First-principles data

r²SCAN+U gives the nickel manganese technetium oxide NiMnTcO<sub>4</sub> (Imma, orthorhombic) a net magnetization of 0.00 μB/atom. r²SCAN+U gives the potassium manganese chloride KMnCl<sub>3</sub> (P6<sub>3</sub>22, hexagonal) a net magnetization of 0.00 μB/atom. DFT-r2SCAN predicts that Cs2Sn5Xe3S10 (P-1) has a net magnetization of 0.00 μB/atom. DFT-r2SCAN predicts that Rb2MnCoH6 (I4/mmm) has a net magnetization of 0.00 μB/atom. DFT-HSE06 predicts that the lithium lutetium oxide LiLuO<sub>2</sub> (P3m1, trigonal) has a net magnetization of 0.00 μB/atom. r²SCAN+U predicts that Ni6MnO7 (R-3m) has a net magnetization of 0.00 μB/atom. DFT-r2SCAN gives α-B<sub>2</sub>O<sub>3</sub> (P3<sub>1</sub>21, trigonal) a net magnetization of 0.00 μB/atom. DFT-r2SCAN gives the lanthanum rhodium silicide LaRh<sub>2</sub>Si (Cmcm, orthorhombic) a net magnetization of 0.00 μB/atom. r²SCAN+U predicts that the magnesium vanadium oxide MgV<sub>2</sub>O<sub>6</sub> (C222, orthorhombic) has a net magnetization of 0.00 μB/atom. r²SCAN+rVV10 predicts that the thallium silver europium telluride TlAg<sub>2</sub>EuTe<sub>4</sub> (P4mm, tetragonal) (remark: the magnetic order is undecided) has a net magnetization of 0.86 μB/atom. DFT-r2SCAN gives the zirconium iron silicide ZrFe<sub>4</sub>Si<sub>2</sub> (Pnnm, orthorhombic) a net magnetization of 1.33 μB/atom. r²SCANh gives Mg3BN3 (P4/mmm) a net magnetization of 0.00 μB/atom.